Compound, Space group, Case, Method, Remark, Result
alpha-quartz silica, -, "aluminum-carbon pair (AlSi–CSi), charge +1, spin 1, about C1 symmetry, nucleus: O with 1 Si at 1.66 Å, with the most spin", HSE06, -, isotropic hyperfine parameter a for ¹⁷O -19.6 MHz; anisotropic ¹⁷O hyperfine coupling constant b (A∥ = a + 2b) -67.5 MHz; eQV_zz/h at the ¹⁷O nucleus -15.8 MHz; nuclear quadrupole coupling asymmetry η 0.46; spin-up minus spin-down electron count in the atom's Voronoi cell 0.929 electrons; s-orbital spin population in the atom's PAW sphere 0.012 electrons
α-alumina, "R-3c, no. 167", "nitrogen atom occupying an oxygen lattice site (NO), charge 0, spin 1/2, about C2 symmetry, nucleus: O with 4 Al at 1.85 to 1.97 Å, 2.86 Å from the atom with the most spin, mean of 2 alike", DD-PBE0 on HSE06 geometries, -, isotropic hyperfine parameter a for ¹⁷O -0.53 MHz; anisotropic ¹⁷O hyperfine coupling constant b (A∥ = a + 2b) -0.88 MHz; eQV_zz/h at the ¹⁷O nucleus 2.49 MHz; spin-up minus spin-down electron count in the atom's Voronoi cell 0.003 electrons
monoclinic hafnium oxide, "P2_1/c, no. 14", "magnesium-vacancy pair (MgHf–VO), charge +1, spin 1/2, on the O site with 3 Hf at a mean 2.08 Å, about C1 symmetry, nucleus: O with 3 Hf at 2.04 to 2.17 Å, 2.58 Å from the atom with the most spin", HSE06, this charge is never the stable one, isotropic hyperfine parameter a for ¹⁷O -16.8 MHz; anisotropic ¹⁷O hyperfine coupling constant b (A∥ = a + 2b) -12.6 MHz; spin-up minus spin-down electron count in the atom's Voronoi cell 0.072 electrons; s-orbital spin population in the atom's PAW sphere 0.003 electrons; p-projected spin magnetization within the atom's PAW sphere 0.065 electrons
monoclinic zirconia, "P2_1/c, no. 14", "germanium atom occupying a zirconium lattice site (GeZr), charge -1, spin 1/2, about C1 symmetry, nucleus: O with 3 Zr at 2.10 to 2.20 Å, 2.47 Å from the atom with the most spin", PBEsol on HSE06 geometries, this charge is never the stable one, isotropic hyperfine parameter a for ¹⁷O -26.5 MHz; anisotropic ¹⁷O hyperfine coupling constant b (A∥ = a + 2b) -7.13 MHz; eQV_zz/h at the ¹⁷O nucleus -0.91 MHz; spin-up minus spin-down electron count in the atom's Voronoi cell 0.058 electrons